Calculated properties

Formula & Symmetry & System & Functional & Remark & Result \\
\hline
Ti & No. 194 & vacancy-trapped carbon, C with 6 neighboring Ti, incl. vacancy formation, μ_C from diamond & PBEsol on rescaled r2SCAN geometries & not checked against measurements; a site further from the vacancy may bind it more & energy of solution ΔE$_{sol}$ (ZPE not included) 0.57 eV \\
amorphous Ga$_{2}$O$_{3}$ with one added Cu atom & - & net charge +1, Fermi energy at midgap, cell average over ground-state sites & DD-PBE0 on r2SCAN geometries & not checked against measurements; a learned potential made the glass; the glass settled further in some cells & insertion energy relative to an isolated Cu atom -3.78 eV \\
amorphous SiOC (9 at.% C, no H, modeled as Si$_{42}$C$_{10}$O$_{64}$) & - & one CO molecule, lowest-energy interstitial site of one cell, centre 3.15 Å from the nearest pristine host atom, shortest contact with the host C···O 2.96 Å & rev-vdW-DF2 on r2SCAN+rVV10 geometries & not checked against measurements; the glass is a bond-switching model; for the intact gas, which may also react with the glass & binding energy of the dissolved species in the host (free gas as zero, negative if bound) -0.31 eV \\
Ti$_{2}$CN & No. 141 & Mo$_{\mathrm{i}}$, alloy with an ordered atomic arrangement & RPBE on r2SCAN geometries & not checked against measurements & heat of solution of Mo from bulk molybdenum 9.23 eV \\
H-containing amorphous SiOCN (11 at.% H, simulated as Si$_{40}$O$_{40}$N$_{18}$C$_{10}$H$_{14}$) & - & one triplet O2 molecule, lowest-energy interstitial site of one cell, centre 2.8 Å from the nearest pristine host atom, shortest contact with the host O···H 2.66 Å & rev-vdW-DF2 on r2SCAN+rVV10 geometries & not checked against measurements; the glass is a bond-switching model; the search can miss sites where the gas takes an electron or reacts & binding energy of the dissolved species in the host (free gas as zero, negative if bound) -0.27 eV \\
RuAl & No. 221 & Pd$_{\mathrm{Ru}}$ & RPBE on r2SCAN geometries & not checked against measurements & heat of solution of palladium (references: bulk Pd and bulk Ru) -0.90 eV \\
amorphous SiO2 with one OH group to six Si (modelled as Si36O75H6) & - & one Ar atom, at one cell's lowest site, centred 3.38 Å from the nearest atom of the undisturbed glass, closest contact Ar to O 3.40 Å & rev-vdW-DF2 on r2SCAN+rVV10 geometries & not checked against measurements; the glass is a bond-switching model & binding energy of the dissolved species in the host (free gas as zero, negative if bound) -0.28 eV \\
densified amorphous SiO2 & - & one H2O molecule, at one cell's lowest site, centred 2.16 Å from the nearest atom of the undisturbed glass, closest contact H to O 1.71 Å & PBE0-D3(BJ) on r2SCAN+rVV10 geometries & not checked against measurements; the glass is a bond-switching model & binding energy of the dissolved species in the host (free gas as zero, negative if bound) -0.49 eV \\
VSi$_{2}$ & No. 180 & H at a vacancy trap on the V sublattice, H neighboring 1 V and 2 Si, vacancy creation included, reference states: H$_{2}$(g) for added H, elemental vanadium for removed V & r²SCAN & not checked against measurements & energy of solution ΔE$_{sol}$ (ZPE not included) 3.77 eV; ZPE-corrected solution energy 3.82 eV \\
an extra Sb atom in organosilicate glass (SiCOH) with CH2 as a quarter of its bridges & - & charge -1, Fermi level at mid-gap, mean over cells' lowest sites & HSE06 on r2SCAN geometries & not checked against measurements; the glass is a bond-switching model & insertion energy relative to an isolated Sb atom 1.24 eV \\
amorphous Hf$_{41}$Si$_{11}$N$_{48}$ with one added Ag atom & - & initial guess: largest voids, structure relaxed, mean across sites & r²SCAN & not checked against measurements; a learned potential made the glass & formation energy with μ_Ag = E(bulk Ag) 1.08 eV \\
Rh & No. 225 & vacancy-trapped carbon, C with 5 neighboring Rh, incl. vacancy formation, μ_C from diamond & PBEsol on rescaled r2SCAN geometries & not checked against measurements & energy of solution ΔE$_{sol}$ (ZPE not included) 2.54 eV \\
amorphous carbon-doped silicon oxide (SiCOH) with a methyl/Si molar ratio of unity (represented by Si$_{22}$C$_{22}$O$_{33}$H$_{66}$) & - & one CH4 molecule, guest in the most stable position of one cell, its centre 2.64 Å from the nearest atom of the empty glass, nearest guest–host pair H–H at 2.31 Å & r2SCAN on r2SCAN+rVV10 geometries & not checked against measurements; the glass is a bond-switching model & binding energy of the dissolved species in the host (free gas as zero, negative if bound) -0.04 eV \\
CoSi2 & Fm-3m & Li on Co's site & PBEsol on r2SCAN geometries & not checked against measurements & heat of solution of lithium (references: bulk Li and bulk Co) 2.49 eV \\
amorphous ZrO$_{2}$ with one added Ru atom & - & net charge +2, Fermi energy at midgap, cell average over ground-state sites & PBEsol on r2SCAN geometries & not checked against measurements; a learned potential made the glass & formation energy with μ_Ru = E(bulk Ru) 1.88 eV; insertion energy relative to an isolated Ru atom -5.88 eV \\
TiB$_{2}$ & No. 191 & Al$_{\mathrm{Ti}}$ & RPBE on r2SCAN geometries & not checked against measurements; may not be converged with the cell's size & heat of solution of aluminum (references: bulk Al and bulk Ti) 3.26 eV \\